Simulation summary

Ga₅PAs₄ (R3m)
functional: LDA
remark: doubtful: the gap is so narrow that the bands may be inverted
electron effective mass: 0.02 electron masses

Sn3GeS4Se4 (P3m1), sheet, 1 layer
functional: LDA
electron effective mass: 0.37 electron masses

K2Ag4Cl4IBr (Pm)
functional: PW91
electron effective mass: 0.44 electron masses

MoSSe (C2/m), sheet, 1 layer
functional: rev-vdW-DF2
electron effective mass: 0.52 electron masses

Al2InGa3N6 (P31m)
functional: AM05
electron effective mass: 0.21 electron masses

2H-molybdenum ditelluride, two-dimensional (2D) nanosheet, 2-layer
functional: rev-vdW-DF2
electron effective mass: 0.54 electron masses

HfSnSi2O8 (I-4m2)
functional: PBEsol
electron effective mass: 0.42 electron masses

zirconium nitride chloride (R-3m)
functional: vdW-DF-cx
electron effective mass: 0.86 electron masses

In3AlGa2P5As (P1)
functional: SCAN
electron effective mass: 0.10 electron masses

MgCdZn2Se4 (Pm)
functional: PBE
electron effective mass: 0.11 electron masses

indium oxide (Pbcn)
functional: PBEsol
electron effective mass: 0.13 electron masses
observed: In2O3 (Ia-3): electron mass 0.3 m_e (density-of-states)

Al₃Ga₃P₂As₃Sb (Cm)
functional: SCAN
electron effective mass: 0.20 electron masses